Crystal	Symmetry	Case	Functional	Remark	Surface formation energy [J/m^2]
Ag3Ga2 intermetallic	R-3	(0001) facet, 10.7 Å slab	DFT (r2SCAN)	-	0.59
ZrNiCuAl intermetallic	P-6m2	(11-20) facet, 10.3 Å slab	DFT-LDA	doubtful: it includes the strain energy of another functional's geometry	2.23